Computed values

compound & symmetry & system & method & remark & result \\
\hline
InGaZnO4 (amorphous, low density, 4.75 g/cm³) & - & In atom (with a share of the trapped electrons; neighbours O at 2.01, 2.18 and 2.21 Å; nearest metal In at 2.77 Å; 2.19 Å from the defect) at an O vacancy (charge 0; the missing O was bonded to 2 In and 1 Zn; nearest metals In at 2.1 Å, In at 2.2 Å, Zn at 2.5 Å, Zn at 2.8 Å and Zn at 3.6 Å) & HSE06 on r2SCAN geometries & such values missed their lab check, which had only other elements; a learned potential made the glass & ¹¹⁵In quadrupolar coupling constant C_Q -403 MHz; quadrupole asymmetry parameter η 0.77 \\
amorphous SiOCN with 11% H (modelled as Si40O40N18C10H14) & - & reaction Si-N + H2 → Si-H + H-N of one molecule with one Si-N bond, at one 1.71 Å bond picked as typical, with the attacked Si bonded to 1 O and 3 N, and the leaving N to 3 Si at angles of 117° and 135° to the bond, before the molecule comes & r2SCAN+rVV10 & the glass is a bond-switching model & q_Bader(attacked Si) 3.14 e; Bader charge on the leaving N atom -2.34 e \\
amorphous SiO2 with 4.1 OH/nm² & - & reaction O-[C3H9Si]* + HfCpCl3 → O-Hf(C5H5)Cl2* + [C3H9Si]Cl (HfCpCl3 = trichloro(cyclopentadienyl)hafnium) at a full inhibitor layer of (dimethylamino)trimethylsilane (bound by SiMe3(NMe2) + H* → SiC3H9* + C2H7N; 2.8 per nm²), less one molecule per cell,, 1.45 nm² supercell & ωB97M-V//r2SCAN+rVV10 & not checked against measurements; one patch of a glass that a learned potential made; the slab has a lower form & apparent barrier (transition state vs. separated reactants) 0.86 eV; ΔE‡ (from the adsorbed state) 1.70 eV; reaction energy to the adsorbed products, relative to the separated reactants -0.14 eV; reaction energy between isolated reactants and isolated products -0.25 eV \\
bare ruthenium(0001) & - & bis(ethylcyclopentadienyl)ruthenium adsorbed on a full inhibitor layer of C6H6 (bound by C6H6 → C6H6*; 2.5 per nm²), less one molecule per cell,, 1.57 nm² supercell & r2SCAN+rVV10 & - & minimum H(molecule)–Ru(surface) distance 2.37 Å; vertical distance of the precursor's Ru above the undisturbed layer's highest heavy atom 3.0 Å; net Bader charge of the adsorbed molecule -0.03 e \\
Si(110), with one H on each top Si atom & - & etch step Cl2(g) → Cl (on a further H) + Cl (on the site's own Si and its neighbour Si), with the surface's Si-Si (the named bond) and Si-H parted, which frees HCl (the first reaction of Cl2 near the Si-Si chain bond of (*Si)(*SiH)SiCl2; once the site has reacted with 1 HCl), 1.25 nm² cell & RPBE//r2SCAN+rVV10 & not checked against measurements & adsorption energy E_ads before reaction (negative = exothermic) 0.11 eV; energy change on forming the product from the separated reactants 0.01 eV \\
non-crystalline In–Ga–Zn oxide with [In]:[Ga]:[Zn] = 4:2:3 & - & O atom (neighbours Ga at 1.91 Å (which has 4 O), Zn at 2.00 Å (3 O), In at 2.13 Å (5 O); 2.35 Å from the defect) at an O vacancy holding one H (charge -1; as H on metal; the missing O was bonded to 1 In, 1 Ga and 2 Zn; nearest metals Zn at 1.6 Å, In at 2.0 Å, In at 2.2 Å, Zn at 2.3 Å and Ga at 3.0 Å) & LAK on r2SCAN geometries & such values missed their lab check; a learned potential made the glass; it may ionize in a larger cell; metals trap two of the electrons, and in HSE06 such forms are almost never as stable as charge +1 & ¹⁷O quadrupole coupling C_Q (eQV_zz/h) 4.62 MHz; quadrupole asymmetry parameter η 0.66 \\
SiHCH2CHCH2(a) → CH2CHCH2(a) + SiH(a), NiSi(111), Ni/Si termination & - & - & harmonic transition-state theory on optB88-vdW//rev-vdW-DF2 & the same calculation in rev-vdW-DF2 missed its lab check on barriers; the surface itself rearranges & log10(kf/s⁻¹) at 200 °C 4.6; log10(kf/s⁻¹) at 300 °C 6.3; log10(kf/s⁻¹) at 400 °C 7.5 \\
decomposition of surface-bound SiH3OC(CH3)(CHC(CH3)(O)) to adsorbed acetylacetonate and adsorbed SiH3 on cobalt (0001) & - & acac: acetylacetonate & r2SCAN+rVV10//rev-vdW-DF2 & not checked against measurements; a lower, chelated state may have been missed & ΔEr (each adsorbed species calculated separately) -1.95 eV \\
non-crystalline In–Ga–Zn oxide with [In]:[Ga]:[Zn] = 2:1:1 & - & Ga atom (bonded to 5 O; 2.68 Å from the defect) at interstitial H (charge -1; as a hydroxyl; nearest metals Zn at 2.5 Å, Zn at 2.6 Å, Ga at 2.7 Å, In at 2.8 Å and Ga at 3.0 Å) & DFT (r2SCAN) & not checked against measurements; a learned potential made the glass; the structure isn't a minimum in HSE06; metals trap two of the electrons, and in HSE06 such forms are almost never as stable as charge +1; includes a lasting rearrangement of the glass; without the cell's charged background, about 0.2 eV higher per unit of positive charge; with the core hole its sign may differ & initial-state contribution to the Ga 1s binding energy shift from the average over Ga atoms in the defect-free film 0.19 eV; ΔEB(Ga 1s, initial state) with respect to the same site in the defect-free cell 0.28 eV \\
monoclinic HfO2 & P21/c & Au on Hf's site, charge -3, atom: O with 3 Hf at 2.04 to 2.15 Å, 2.4 Å from the defect & r2SCAN ΔSCF & such values missed their lab check & O 1s core-level shift relative to the same site in the perfect crystal -1.36 eV; O 1s BE shift referenced to the mean over O sites in the pristine host -1.11 eV; initial-state term of ΔEB(O 1s) (defective minus perfect crystal, same site) -1.32 eV; ΔEB(O 1s) due to final-state effects (vs. the same site in the pristine host) -0.04 eV \\
4H-SiC & P6_3mc, hexagonal & substitutional nitrogen on the carbon site complexed with substitutional phosphorus on the silicon site, lowest formation energy configuration for each q & hybrid DFT (HSE06) & not checked against measurements & defect relaxation volume for q = 0 0.4 Å3; slope of the defect formation energy versus biaxial strain in the (001) plane (tensile positive) for charge state 0 -57 meV/%; minimum ∂E_form/∂ε over orientations, uniaxial tension along [100] with lateral relaxation, charge state 0 -60 meV/%; maximum ∂E_form/∂ε over orientations, uniaxial tension along [100] with lateral relaxation, charge state 0 53 meV/% \\
amorphous ternary oxide containing gallium and zinc in a mole ratio of 1 to 2 & - & O atom (bonded to 2 Ga and 1 Zn; 2.74 Å from the defect) at interstitial H (charge -1; as H on metal; nearest metals Zn at 1.6 Å, Zn at 1.8 Å, Zn at 2.8 Å, Zn at 3.2 Å and Ga at 3.3 Å) & LAK on r2SCAN geometries & such values missed their lab check; a learned potential made the glass; usually not the lowest form at this charge; includes a lasting rearrangement of the glass & ¹⁷O quadrupole coupling C_Q (eQV_zz/h) 4.52 MHz \\